Simulation summary

PtCu(001) slab [I4_1/amd, No. 141], t_film = 20.9 Å by WC -> work function 5.48 eV
NbNi2Si2 [I4/mmm], (100) surface, 5.4 Å film by DFT-PBEsol -> work function 4.83 eV
Pt5Cu2Ga(100) slab [Pbam, No. 55], t_film = 8.1 Å by HISS -> work function 5.05 eV
HfMoGe(001) slab [Pnma, No. 62], t_film = 8.3 Å by r2SCAN+D3(BJ) -> work function 4.36 eV
SrTl, (110) film, about 8 Å thick, with Ba for the outermost Sr by DFT-PBEsol -> work function 2.92 eV
Hf2PdSi2(010) slab [C2/m, No. 12], t_film = 7.8 Å by rev-vdW-DF2 -> work function 4.55 eV
Sc2AgGa(110) slab [P4/mmm, No. 123], t_film = 11.7 Å by DFT-HSE06 -> work function 3.75 eV
Mg2Pt(101) slab [I4/mcm, No. 140], t_film = 6.3 Å by DFT-PBEsol -> work function 3.93 eV
PdCu3, (100) film, about 7 Å thick, with Cd for the outermost Cu by DFT (LDA) -> work function 4.42 eV
MgYAu4Zn2(11-20) slab [R-3m, No. 166], t_film = 6.7 Å by DFT-r2SCAN -> work function 4.17 eV
Sc2SnN, (11-20) film, about 10 Å thick (on the ordered crystal's own axes), with Lu for the outermost Sc by DFT-PBEsol -> work function 3.09 eV
MgScHf(100) slab [P4/nmm, No. 129], t_film = 6.3 Å by DFT-PBEsol -> work function 3.49 eV
AgCu2(110) slab [I4/mmm, No. 139], t_film = 9.6 Å by DFT-r2SCAN -> work function 4.33 eV
MnFe4PtNi4(110) slab [P4mm, No. 99], t_film = 7.2 Å by DFT-HSE06 -> work function 4.42 eV
CoGaGe(110) slab [F-43m, No. 216], t_film = 9.8 Å by DFT-HSE06 -> work function 4.72 eV
SrMg2Au(110) slab [Cmcm, No. 63], t_film = 8.2 Å by BEEF-vdW -> work function 3.64 eV
Fe3PtNi2, (110) film, about 7 Å thick (on the ordered crystal's own axes) by DFT-HSE06 -> work function 4.47 eV
Ti3RuZn2(101) slab [P4/mmm, No. 123], t_film = 8.8 Å by DFT-HSE06 -> work function 3.76 eV
WMo2AlN4(11-20) slab [P3m1, No. 156], t_film = 4.4 Å by rev-vdW-DF2 -> work function 4.09 eV
V2MoMn [F-43m], (110) surface, 8.3 Å film by N12 -> work function 4.33 eV
UCo(110) slab [I2_13, No. 199], t_film = 13.2 Å by HISS -> work function 3.44 eV
HfCu2In(110) slab [Fm-3m, No. 225], t_film = 8.9 Å by DFT-HSE06 -> work function 4.60 eV
Mg3Y3Pd2Au(10-10) slab [P-62m, No. 189], t_film = 19.3 Å by DFT-HSE06 -> work function 3.12 eV
BaCu2Al(10-10) slab [R-3m, No. 166], t_film = 3.7 Å by HSEsol -> work function 3.51 eV
Mg2Rh3Ge2(10-11) slab [R-3m, No. 166], t_film = 10.9 Å by WC -> work function 3.99 eV
Ti5CuAl4(101) slab [P4/mmm, No. 123], t_film = 5.5 Å by DFT (LDA) -> work function 3.54 eV
LiYbCu2P2(10-10) slab [P-3m1, No. 164], t_film = 6.8 Å by DFT-HSE06 -> work function 5.02 eV
Mg2Y6C [C2/m], (001) surface, 5.7 Å film by DFT-r2SCAN -> work function 3.63 eV
Rh3Zn2Sb [P-3m1], (11-20) surface, 8.7 Å film by WC -> work function 4.61 eV
Nb6Ru7 [R-3m], (10-11) surface, 13.1 Å film by DFT-PBEsol -> work function 4.18 eV
TiZn3, thin film exposing the (0001) face, approximately 8 Å thick, with Pt on the outermost Zn sites by DFT-PBEsol -> work function 4.83 eV
Y2Rh3Si [P63/mmc], (10-10) surface, 14.2 Å film by DFT-r2SCAN -> work function 3.22 eV